Calculated properties

Crystal	Case	Theory	Remark	Isotropic ¹⁷O hyperfine coupling [MHz]	Principal ¹⁷O hyperfine value (smallest in size) [MHz]	Principal ¹⁷O hyperfine value (middle in size) [MHz]	Principal ¹⁷O hyperfine value (largest in size) [MHz]
a-InGaZnO4 cooled at a rate of 270 × 10¹² K/s	O atom (neighbours Ga at 1.80 Å (which has 3 O), Zn at 1.94 Å (5 O), In at 2.11 Å (6 O); 2.75 Å from the defect) at an O vacancy (charge +1; the missing O was bonded to 1 In, 1 Ga and 2 Zn; nearest metals Ga at 1.8 Å, Zn at 2.1 Å, In at 2.3 Å, Zn at 2.7 Å and Ga at 3.5 Å)	DFT (r2SCAN)	not checked against measurements; a learned potential made the glass; it may ionize in a larger cell; this form is never the stable one in HSE06	-45.7	-31.0	-31.1	-75.1